DFT results

Compound; Space group; System; Functional; Volume per atom [Å³ per atom]
InAl4P3As2; I-4m2; -; LDA; 22
Sc6SiGeC2; Fm-3m; -0.8% biaxial strain in the (001) plane; SevenNet-0 (machine-learned potential); 17